First-principles data

SiO2 on Si(111), Si dangling bond (backed by three Si, a centre of the Pb family) near the interface, 1.1 Å into the Si from interface 1 by TASK (remark: one site in one model; the same calculation in HSE06 failed its lab check) → (0/-1) charge transition level above the Si VBM 0.88 eV
Si4O5N2/Si(001), Si dangling bond (backed by three Si, a model of the Pb1 centre) with P in place of the Si near the interface, 1.1 Å into the Si from interface 2 by HISS (remark: one site in one model; one charge is only metastable; the same calculation in HSE06 missed its lab check) → (+2/+1) charge transition level above the Si VBM -0.50 eV, (+2/0) charge transition level above the Si VBM -0.68 eV, (+1/0) charge transition level above the Si VBM -0.86 eV
a Si dangling bond (backed by three Si) near the interface of La-doped HfO2/SiO2 on Si(001), 0.7 Å into the Si from interface 1, the upper (001) face of Si against SiO2 by DFT-HSE06 (remark: one site in one model; this method failed its lab check) → (0/-1) charge transition level above the Si VBM 0.88 eV, distance of the (0/-1) trap level below EC of Si 0.25 eV, (0/-1) charge transition level above the a-SiO2 VBM 4.80 eV, (0/-1) charge transition level below the CBM of amorphous SiO2 2.67 eV, (0/-1) charge transition level above the a-HfO2 VBM 3.22 eV, (0/-1) charge transition level below the CBM of amorphous HfO2 2.33 eV
a Si dangling bond (backed by three Si) near the interface of HfO2 on Si(001), 0.6 Å into the Si from interface 1, the upper (001) face of Si against HfO2 by DFT-HSE06 (remark: one site in one model; a nearby site is lower; a lower state of another sort isn't counted; this method failed its lab check) → (+1/0) charge transition level above the Si VBM 0.05 eV
interstitial H near the interfaces of the Hf0.5Zr0.5O2/SiO2/Si(001) structure, 2.0 Å into the amorphous Hf0.5Zr0.5O2 from interface 3, the second interface of SiO2 with Hf0.5Zr0.5O2, bonded to 1 O at charge +1, bonded to 1 Hf + 1 Zr at charge -1 by TASK (remark: one site in one model; its depth differs with its charge; the same calculation in HSE06 missed its lab check) → (+1/-1) charge transition level above the Si VBM 0.04 eV
V_O defect in the interface region of Si2N2O on Si(001), 1.8 Å into the amorphous Si2N2O from interface 2, at a site bonded to 2 Si by HISS (remark: one site in one model; a lower state of another sort isn't counted; the same calculation in HSE06 missed its lab check) → (+2/+1) charge transition level above the Si VBM 0.18 eV, (+1/0) charge transition level above the Si VBM 0.81 eV
Si dangling bond back-bonded to three Si atoms near the Al2O3/Si(001) interface, 0.6 Å into the Si from interface 2, the lower (001) face of Si against Al2O3 by DFT-HSE06 (remark: one site in one model; this method failed its lab check) → (+1/0) charge transition level above the Si VBM 0.02 eV, (0/-1) charge transition level above the Si VBM 0.76 eV
V_N defect in the interface region of Si3N4 on Si(001), 2.1 Å into the amorphous Si3N4 from interface 1, at a site bonded to 3 Si by DFT-HSE06 (remark: one site in one model; this method missed its lab check) → (+1/0) charge transition level above the Si VBM 0.59 eV, distance of the (+1/0) trap level below EC of Si 0.54 eV, (+1/0) charge transition level above the a-Si3N4 VBM 2.05 eV, (+1/0) charge transition level below the CBM of amorphous Si3N4 2.39 eV